Calculated properties

ωB97X-D3(BJ) gives gaseous Y(SMe)3⁻ (doublet, anion of: tris(methanethiolato)yttrium) a Y-S distance (center to ligand) of 2.580 Å and a S-Y-S angle of 112 degrees.